According to r²SCAN, trigonal scandium cobalt carbide (ScCo2C2) (space group P-3m1, trigonal) has a bulk modulus of 236 GPa.
According to r²SCAN, trigonal vanadium cobalt boride (VCoB5) (space group P-3m1, trigonal) has a bulk modulus of 271 GPa.
According to r2SCAN+rVV10, Rb3ScNb2O8 (space group P-3m1) has a bulk modulus of 51 GPa.
According to PBE, α-quartz BeF2 has a bulk modulus of 17 GPa. In experiments on BeF2 (amorphous), the bulk modulus is 19 GPa (adiabatic).
At the r²SCAN level, orthorhombic samarium manganese boride (SmMnB2) (space group Pnma, orthorhombic) shows a bulk modulus of 116 GPa.
According to r²SCAN, hexagonal Au2Ga3 intermetallic (space group P6_3/mmc, hexagonal) has a bulk modulus of 97 GPa.
At the r²SCAN level, L12 Mg3In (space group Pm-3m, cubic) shows a bulk modulus of 45 GPa.
At the r²SCAN level, hexagonal manganese molybdenum nitride (MnMo2N3) (space group P6_3/mcm, hexagonal) shows a bulk modulus of 276 GPa.